Formula & Space group & Case & Functional & Remark & E$_{rel}$ (q = +2, from the q = +1 geometry) [eV] & S$_{HR}$ in charge state +2, from the geometry of charge state +1 & Effective phonon energy ħΩ in charge state +2, along the +2/+1 configuration coordinate [meV] & E$_{rel}$ (q = +1, from the q = +2 geometry) [eV] & S$_{HR}$ in charge state +1, from the geometry of charge state +2 & Effective phonon energy ħΩ in charge state +1, along the +2/+1 configuration coordinate [meV] \\
\hline
β-Ga$_{2}$O$_{3}$ & C2/m & H-C pair (H$_{\mathrm{i}}$–C$_{\mathrm{O}}$), on the O site with 3 Ga neighbours at a mean 1.91 Å, net spin 1 μB at charge +2 and 0 μB at charge +1, in a metastable form at charge +1 & HSE & it has rearranged away from the named sites; one charge is never the lowest (negative U); such values missed their lab check & 1.49 & 34 & 39 & 1.93 & 39 & 47 \\